Calculated properties

Experimentally, Mg0.5Zn0.5O (alloy) has a band gap of 4.5 eV (film, metastable solid solution). At the r2SCAN+D3(BJ) level, rhombohedral ordered Mg0.5Zn0.5O (space group R-3m) ((0001) plane strained biaxially by +3%) shows a theoretical band gap of 3.17 eV.
In the lab, MgTe (hexagonal, P63mc) shows a density of 3.86 g/cm³. At the DFT-PBEsol level, rock-salt MgTe shows a ρ of 4.898 g/cc, an average nearest-neighbor distance of 2.953 Å, a lattice parameter a of 5.906 Å and an avg. NN distance at the Te site (6 neighbors) of 2.953 Å.
At the DFT-PBEsol level, cubic VFe2In (space group Fm-3m) shows a Fermi-surface average of v_F of 1.467 10⁵ m/s, a Hill-averaged shear modulus G_H of 89.04 GPa, a modulus of elasticity (Hill average) of 234.8 GPa, a second-order elastic constant C11 of 336.4 GPa, a second-order elastic constant C12 of 155.5 GPa and a second-order elastic constant C44 of 88.12 GPa.
According to DFT (r2SCAN), B19 WIr has a DOS within ~0.2 eV of E_F of 0.587 states/eV per atom, a Fermi-surface average of v_F of 6.035 10⁵ m/s, a direction-averaged ω_p of 6.730 eV and a product of resistivity and electron mean free path, averaged over directions of 7.394 10⁻¹⁶ Ω m².